First-principles data

We ran DD-r²SCAN on B on Ga's site next to a vacancy of As in zinc-blende GaAs [F-43m] (in its lowest form at each charge) and found that its ΔV<sub>rel</sub> (q = +3, E<sub>F</sub> = E<sub>V</sub>) is 7.7 Å³, its V<sub>rel</sub> (q = +3, E<sub>F</sub> = CBM) is 62.4 Å³, its formation energy shift per percent of tensile biaxial (001) strain, q = +3, at E<sub>F</sub> = E<sub>V</sub> is -41 meV/%, its rate of change of the formation energy with uniaxial-stress tensile strain along [110], q = +3, Fermi energy at the valence band edge, lowest value over orientations is -43 meV/% and its max. dE_f/dε over orientations (uniaxial stress ∥ [110], tensile ε > 0, q = +3, E<sub>F</sub> = E<sub>VBM</sub>) is 3 meV/%.
When Cd on Ga's site in beta-Ga2O3 [C2/m] (charge -1, on the Ga site with 6 O at 1.94 to 2.07 Å, atom: O with 2 Ga at 1.80 Å and 1 Cd at 2.14 Å, 2.1 Å from the defect) is calculated with r²SCAN ΔSCF (remark: such values missed their lab check), the O 1s XPS chemical shift vs. the equivalent site in the defect-free crystal is -0.95 eV, the O 1s core-level binding energy shift relative to the average over O sites in the perfect crystal is -0.82 eV, the initial-state O 1s binding-energy shift with respect to the corresponding site in the pristine crystal is -0.94 eV and the ΔE<sub>B</sub>(O 1s) due to final-state effects (vs. the same site in the pristine host) is -0.01 eV.
We ran r²SCAN+rVV10 on the SiI<sub>4</sub> adsorption complex on OH-covered amorphous SiO<sub>2</sub>, with 4.1 OH groups/nm² (coverage 0.69 per nm², intact) (remark: this method missed its lab check; one small patch, and a learned potential made the glass; the surface is metastable, as it has a lower form) and found that its adsorption energy, defined as E(adsorbate/surface) − E(surface) − E(free adsorbate) is -0.79 eV.
We ran HISS on a vacant O site with 2 N occupying 2 adjacent O sites, near the amorphous SiO<sub>2</sub>/amorphous InGaZnO<sub>4</sub> interface (1.3 Å into the amorphous InGaZnO4 from interface 1) (remark: one site in one model; shallow levels aren't counted; a nearby site is lower; a lower state of another sort isn't counted; includes a wider rearrangement of the stack) and found that its stable charge state at the a-InGaZnO<sub>4</sub> VBM is 4 e and its equilibrium defect charge in the n-type limit, E<sub>F</sub> = E<sub>C</sub> of amorphous InGaZnO<sub>4</sub> is 0.00 e.
We ran HSE06 on r²SCAN geometries on an O atom (neighbours Ga at 1.78 Å (which has 4 O), Ga at 1.82 Å (4 O); 2.51 Å from the defect) at an O vacancy holding two H (charge +1; as unbonded H and H on metal; the missing O was bonded to 3 Ga; nearest metals Ga at 1.7 Å, Ga at 2.1 Å, Ga at 2.5 Å, Ga at 3.0 Å and Ga at 3.4 Å) in amorphous Ga-Zn oxide (Ga:Zn = 5:1) (remark: a learned potential made the glass; this form is never the stable one in HSE06) and found that its isotropic component of the ¹⁷O hyperfine tensor is -8.2 MHz, its oxygen-17 principal hyperfine parameter A of smallest magnitude is 4.1 MHz, its intermediate-magnitude principal value of the ¹⁷O hyperfine tensor is 4.6 MHz and its ¹⁷O hyperfine tensor eigenvalue of greatest magnitude is -33.2 MHz.
We ran r²SCAN+rVV10 on initially bare MgO(100), after adsorbing 5.7 HF per nm² (1.41 nm² cell) (remark: a rebuilt layer, which a real surface needn't reach) and found that its vacuum level shift relative to the unmodified surface, referenced to the electrostatic potential deep in the slab is -0.88 eV.
We ran rev-vdW-DF2 on the dissociation of SiH<sub>3</sub>Cl* into SiH<sub>3</sub>* and Cl* on the Si-terminated CoSi<sub>2</sub>(111) surface precovered with 16.1 Si atoms/nm² (1.12 nm² cell) and found that its length of the breaking Si-Cl bond in the transition state is 2.35 Å, its abs(ν<sub>imag</sub>) at the TS, rigid slab is 261 cm⁻¹, its net Bader charge on the adsorbate in the activated complex is -0.17 e and its ZPE correction to E<sub>a</sub>,fwd is -0.04 eV.
We ran r²SCAN+rVV10 on a free-standing (111) film of 8 cation layers cut from polar orthorhombic (Pca21) HfO2 (polar axis c, bare) (remark: not checked against measurements) and found that its mean d(M–O_2c) at the P⁺ surface is 2.04 Å, its mean Bader charge q<sub>B</sub> of μ_2-O at the surface on the positive side of the polarization is -1.31 e, its mean d(M–O_3c) at the P⁺ surface is 2.14 Å, its mean Bader charge q<sub>B</sub> of μ_3-O at the surface on the positive side of the polarization is -1.34 e, its mean d(M–O_4c) at the P⁺ surface is 2.17 Å and its mean Bader charge q<sub>B</sub> of μ_4-O at the surface on the positive side of the polarization is -1.34 e.
We ran r2SCAN on Nb on Ir's site in fcc Ir [Fm-3m] (remark: the same calculation in PBEsol missed its lab check) and found that its V<sub>rel</sub> is 2.8 Å³, its biaxial strain coefficient of the formation energy, (111) plane, tensile strain positive is -99 meV/% and its slope of defect formation energy vs. axial tensile strain, uniaxial stress in the [100] direction is -29 meV/%.
We ran a collision-limit estimate on r²SCAN-D4//PBE0-D3(BJ) on the gas-phase reaction Ta(NtBu)(OH)3 → Ta(NtBu)(OH)2 + OH (remark: not checked against measurements) and found that its maximum possible log10 k∞ at 200 °C, k∞ in s⁻¹ is -37.1, its maximum possible log10 k∞ at 300 °C, k∞ in s⁻¹ is -27.2 and its maximum possible log10 k∞ at 400 °C, k∞ in s⁻¹ is -20.3.
We ran ωB97M(2)//PBE0-D3(BJ) on the gas-phase reaction B(OtBu)3 + NH3 → B(NH2)(OtBu)2 + tBuOH (remark: not checked against measurements; the barrier from the reactants' complex may be much higher) and found that its enthalpy of activation, ΔH‡, at T = 298 K for a single step, with separated reactants as the zero of enthalpy is 116.4 kJ mol⁻¹.
We ran DD-PBE0 on HSE06 geometries on a Fe-for-Si substitution in beta-silicon nitride [No. 176] (charge -2, spin 2, about Cs symmetry, nucleus: N with 2 Si at 1.66 Å and 1 Fe at 1.97 Å, 1.97 Å from the atom with the most spin) (remark: the sign means little, as η is near 1) and found that its e²Qq/h (¹⁴N) is -1.50 MHz.
We ran r2SCAN on the Si adatom on a FeB-type TiSi(001) surface terminated by both Si and Ti atoms (ideal cut, lowest-energy termination) (remark: not checked against measurements; this ideal face wouldn't be stable in equilibrium) and found that its Vineyard hopping prefactor ν, [010] direction is 16 THz and its absolute value of the imaginary vibrational frequency at the transition state, along [010] is 3.4 THz.
We ran PBEsol (partly with r²SCAN force constants) + T-matrix and Boltzmann transport on an O-for-P substitution in indium phosphide (charge -1, no free-carrier scattering, 1e20 defects/cm³) (remark: the same calculation in r2SCAN missed its lab check on dopants that give free carriers; the defect's scattering is probably a little low; from a small supercell, whose images affect the defect strongly) and found that its decrease in the lattice contribution to the thermal conductivity at 300 K is 50 % and its increase in inverse thermal conductivity at 300 K is 20 m K/kW.
We ran DLPNO-CCSD(T)/CBS//B3LYP-D4 plus ωB97M-V/SMD solvation on the H<sub>3</sub>PO<sub>4</sub> + SiH<sub>3</sub>(OSiH<sub>3</sub>) reaction yielding P(O)(OH)<sub>2</sub>(OSiH<sub>3</sub>) + SiH<sub>3</sub>(OH) in water (undissociated molecules at 1 mol/L in pure water, no explicit solvent) (remark: checked against only a few measurements) and found that its ΔG<sub>rxn</sub> at 25 °C is 8.5 kJ mol⁻¹.
When the reaction MoF* + H* → Mo* + HF* on Mo/N-terminated β-Mo2N(001) is calculated with r²SCAN+rVV10//rev-vdW-DF2 (remark: this method puts whole depositions too far uphill), the energy change of the surface reaction, each species adsorbed on its own is 2.29 eV.
When the gas-phase reaction AlH3(NMe3) → AlH(NMe3) + H2 is calculated with PBE0-D3(BJ) (remark: not checked against measurements), the ΔH‡_298K for a single step is 254.7 kJ mol⁻¹ and the entropy of activation at 298 K and 1 bar (one step) is 14 J/(mol K).
We ran RPBE on a Si monovacancy in zirconium disilicide [No. 63] (remark: the same calculation in r2SCAN missed its lab check on diffusion in compounds) and found that its E<sub>a</sub> of diffusion along [001], formation energy included, stoichiometric material at 300 °C is 1.35 eV.
When the gas-phase reaction MoO2Br2 + cyclo[NHSiH2NHSiH2] → MoO(cyclo[NSiH2NHSiH2])(OH)Br2 (second reactant: a molecular model of a silazane ring of two Si; surface modeled: silicon nitride) is calculated with transition-state theory with Eckart tunneling on ωB97M-V//ωB97X-D3(BJ) (remark: not checked against measurements; a structure keeps a stray imaginary mode), the log10 of the high-pressure-limit rate constant (cm³ molecule⁻¹ s⁻¹) at 100 °C is -29.2, the log10 of the high-pressure-limit rate constant (cm³ molecule⁻¹ s⁻¹) at 200 °C is -26.4, the log10 of the high-pressure-limit rate constant (cm³ molecule⁻¹ s⁻¹) at 300 °C is -24.5 and the log10 of the high-pressure-limit rate constant (cm³ molecule⁻¹ s⁻¹) at 400 °C is -23.1.
We ran r²SCAN+rVV10 on the reaction Si-CH3 + CH3OH → Si-OCH3 + CH4 of one molecule with one Si-CH3 bond in hydrogenated amorphous silicon carbonitride (a-SiCN:H, 39 at.% H, Si<sub>36</sub>N<sub>22</sub>C<sub>28</sub>H<sub>54</sub> cell) (at one 1.86 Å bond picked for a low transition state, with the attacked Si bonded to 2 N and 2 C, and the leaving C to 3 H and 1 Si at angles of 110°, 111° and 112° to the bond, in the product) (remark: the glass is a bond-switching model) and found that its Si–O distance (attacked atom to the molecule's O) is 1.64 Å.
When MoOCl4 adsorbed on a full inhibitor layer of (dimethylamino)trimethylsilane (bound by SiMe3(NMe2) + H* → SiC3H9* + C2H7N; 2.7 per nm²) on amorphous Al2O3 with 7.2 OH per nm² (1.11 nm² cell) is calculated with transition-state theory on r²SCAN+rVV10 (remark: not checked against measurements; one patch of a glass that a learned potential made; the slab has a lower form; with estimated vibrations), the Arrhenius desorption activation energy of the intact molecule at 400 °C is 0.58 eV, the log10 of the prefactor of molecular desorption in s⁻¹ at 400 °C is 16.6, the log10 of the molecular desorption rate constant in s⁻¹ at 250 °C is 11.0, the log10 of the molecular desorption rate constant in s⁻¹ at 400 °C is 12.3 and the log10 of the molecular desorption rate constant in s⁻¹ at 550 °C is 13.0.
We ran B2GP-PLYP-D3(BJ)//ωB97X-D3(BJ) on TiO⁻ formation by electron attachment to gas-phase TiOBr with loss of a neutral bromine atom (remark: not checked against measurements) and found that its thermochemical reaction threshold ΔE(0 K) is 2.90 eV.
When a Sn-for-C substitution in 4H-silicon carbide (4H polytype, hexagonal (h) C site, charge +2) is calculated with PBEsol (partly with r²SCAN force constants) + T-matrix (remark: not checked against measurements; the defect's scattering is probably a little low; a weak resonance can come from the cell's size; rough, as its electronic state depends on the k-points; the force constants are rough; sensitive to a small gap between the defect's levels), the resonance frequency for phonon scattering is 2.6 THz.
We ran dielectric-dependent range-separated hybrid r²SCAN on Sb_Mo point defect in suspended monolayer 2H-MoS<sub>2</sub> and found that its q<sub>max</sub> (stable charge states) is 1 e and its minimum stable defect charge q<sub>min</sub> is -1 e.